DFT results

amorphous multicomponent oxide with In, Ga and Zn cations in a mole ratio of 10:1:1, O atom (neighbours Ga at 1.87 Å (which has 5 O), In at 2.09 Å (6 O), In at 2.19 Å (5 O)), pristine, quenched model 3, 1 eV broadening, energies calibrated against the measured ZnO peak by r2SCAN with a full core hole (remark: not checked against measurements; a learned potential made the glass) -> peak cross-section of the O K-edge absorption (1st of 2 peaks) 0.92 Mb, peak cross-section of the O K-edge absorption (2nd of 2 peaks) 0.67 Mb
amorphous In-Zn oxide (In:Zn = 1:1), O atom (neighbours Zn at 1.93 Å (which has 5 O), In at 2.12 Å (6 O), In at 2.15 Å (6 O), In at 2.27 Å (6 O)), defect-free, quenched sample 3, 1 eV broadening, energy scale calibrated to ZnO's measured peak by LAK with a full core hole on r2SCAN geometries (remark: not checked against measurements; a learned potential made the glass) -> peak cross-section of the O K-edge absorption (1st of 3 peaks) 0.94 Mb, peak cross-section of the O K-edge absorption (2nd of 3 peaks) 0.85 Mb, peak cross-section of the O K-edge absorption (3rd of 3 peaks) 0.64 Mb
amorphous multicomponent oxide with In, Ga and Zn cations in a mole ratio of 3:1:1, O atom (neighbours In at 2.08 Å (which has 6 O), In at 2.17 Å (5 O), In at 2.18 Å (4 O); 2.82 Å from the defect) at an O vacancy (charge 0; the missing O was bonded to 3 In; nearest metals In at 1.9 Å, In at 1.9 Å, In at 2.0 Å, Ga at 3.5 Å and In at 3.8 Å), broadening of 1 eV, energy axis shifted so the ZnO peak matches experiment by r2SCAN with a full core hole (remark: not checked against measurements; a learned potential made the glass) -> peak cross-section of the O K-edge absorption (1st of 4 peaks) 0.91 Mb, peak cross-section of the O K-edge absorption (2nd of 4 peaks) 0.74 Mb, peak cross-section of the O K-edge absorption (3rd of 4 peaks) 0.50 Mb, peak cross-section of the O K-edge absorption (4th of 4 peaks) 0.40 Mb
amorphous multicomponent oxide with In, Ga and Zn cations in a mole ratio of 2:1:2, O atom (neighbours In at 2.05 Å (which has 5 O), In at 2.08 Å (5 O), In at 2.15 Å (6 O)), pristine, quenched model 3, 1 eV broadening, energies calibrated against the measured ZnO peak by LAK with a full core hole on r2SCAN geometries (remark: not checked against measurements; a learned potential made the glass) -> peak cross-section of the O K-edge absorption (1st of 3 peaks) 0.77 Mb, peak cross-section of the O K-edge absorption (2nd of 3 peaks) 0.80 Mb, peak cross-section of the O K-edge absorption (3rd of 3 peaks) 0.49 Mb
a-InGaZnO$_{4}$ (low density, 5.24 g/cc), O atom (neighbours Ga at 1.88 Å (which has 4 O), In at 1.99 Å (4 O), Zn at 2.01 Å (4 O)), pristine, quenched model 3, 1 eV broadening, energies calibrated against the measured ZnO peak by r2SCAN with half a core hole (remark: not checked against measurements; a learned potential made the glass) -> peak cross-section of the O K-edge absorption (1st of 2 peaks) 1.31 Mb, peak cross-section of the O K-edge absorption (2nd of 2 peaks) 0.57 Mb
amorphous In-Ga oxide (In:Ga = 1:1), O atom (neighbours Ga at 1.86 Å (which has 3 O), Ga at 1.94 Å (5 O), In at 2.07 Å (7 O); 3.32 Å from the defect) at an O vacancy (charge 0; the missing O was bonded to 1 In and 2 Ga; nearest metals Ga at 1.6 Å, In at 1.6 Å, Ga at 2.7 Å, Ga at 3.0 Å and In at 3.2 Å), 1 eV broadening, energy scale calibrated to ZnO's measured peak by r2SCAN with half a core hole (remark: not checked against measurements; a learned potential made the glass) -> peak cross-section of the O K-edge absorption (1st of 3 peaks) 0.78 Mb, peak cross-section of the O K-edge absorption (2nd of 3 peaks) 0.81 Mb, peak cross-section of the O K-edge absorption (3rd of 3 peaks) 1.18 Mb
glassy Ga$_{2}$O$_{3}$, O atom (neighbours Ga at 1.82 Å (which has 4 O), Ga at 1.88 Å (5 O), Ga at 1.97 Å (6 O)), pristine, quenched model 2, 1 eV broadening, energies calibrated against the measured ZnO peak by LAK with a full core hole on r2SCAN geometries (remark: not checked against measurements; a learned potential made the glass) -> peak cross-section of the O K-edge absorption (1st of 2 peaks) 1.38 Mb, peak cross-section of the O K-edge absorption (2nd of 2 peaks) 0.83 Mb
amorphous multicomponent oxide with In, Ga and Zn cations in a mole ratio of 1:1:4, O atom (neighbours Zn at 1.99 Å (which has 4 O), Zn at 2.01 Å (4 O), Zn at 2.11 Å (4 O), In at 2.18 Å (6 O)), pristine, quenched model 4, 1 eV broadening, energies calibrated against the measured ZnO peak by r2SCAN with a full core hole (remark: not checked against measurements; a learned potential made the glass) -> peak cross-section of the O K-edge absorption (1st of 2 peaks) 1.11 Mb, peak cross-section of the O K-edge absorption (2nd of 2 peaks) 0.40 Mb